gas-phase conversion of WClF$_{5}$ to WCl$_{2}$F$_{4}$ via protonolysis by HCl with release of HF / transition-state theory with Eckart tunneling on r2SCAN-D4//ωB97X-D3(BJ) (remark: the same calculation in ωB97M-V missed its lab check on rates) / log10 of the rate constant in cm³ molecule⁻¹ s⁻¹ (100 °C, high-pressure limit): -26.3 / log10 of the rate constant in cm³ molecule⁻¹ s⁻¹ (200 °C, high-pressure limit): -23.5 / log10 of the rate constant in cm³ molecule⁻¹ s⁻¹ (300 °C, high-pressure limit): -21.7 / log10 of the rate constant in cm³ molecule⁻¹ s⁻¹ (400 °C, high-pressure limit): -20.3
CuAu-I ordered InGaAs2 in P-4m2, Pd migration by the interstitial mechanism, an ordered alloy, path: the lowest for long-range travel within one plane, charge 0 / GGA-PBEsol (remark: a rival form or path lies close; not checked against measurements) / lowest principal value of the saddle's elastic dipole less the ground state's orientation average (positive if it expands the crystal): 0.1 eV / middle principal value of the saddle's elastic dipole less the ground state's orientation average (positive if it expands the crystal): 1.2 eV / highest principal value of the saddle's elastic dipole less the ground state's orientation average (positive if it expands the crystal): 3.3 eV
gaseous NbOF, name: fluorooxoniobium / G0W0@ωB97X-D3(BJ)//ωB97X-D3(BJ) (remark: not checked against measurements) / binding energy of occupied level 1 (counted from the highest, with levels of like energy grouped): 8.0 eV / binding energy of occupied level 2 (counted from the highest, with levels of like energy grouped): 8.3 eV / binding energy of occupied level 3 (counted from the highest, with levels of like energy grouped): 12.2 eV / binding energy of occupied level 4 (counted from the highest, with levels of like energy grouped): 12.5 eV / binding energy of occupied level 5 (counted from the highest, with levels of like energy grouped): 12.5 eV / binding energy of occupied level 6 (counted from the highest, with levels of like energy grouped): 14.5 eV
monoclinic ZrO$_{2}$, Mg$_{Zr}$–Si$_{Zr}$ pair, charge -1, spin 1/2, about C1 symmetry, nucleus: Zr with 7 O at 2.04 to 2.30 Å, 2.15 Å from the atom with the most spin / r2SCAN on HSE06 geometries (remark: this charge is never the stable one; the isotropic part lacks core polarization; in a test radical the isotropic part was over 25% off the all-electron value) / axial ⁹¹Zr hyperfine coupling b (A∥ = a + 2b): -0.62 MHz